First-principles data

crystal & space group & system & theory & remark & energy relative to the most stable terrace site [eV] \\
\hline
Cu & Fm-3m & adsorbed atomic P on the (111) surface, unreconstructed, with the B step (close-packed, with a triangular microfacet), on the vicinal (332) surface with terraces 11.7 Å wide, one P per 7.6 Å of step, with P at the step, bonded to 1 Cu of the step's foot, 2 Cu of the step's edge and 2 Cu of the terrace & r²SCAN+rVV10 on rescaled PBEsol geometries & not checked against measurements & -0.77 \\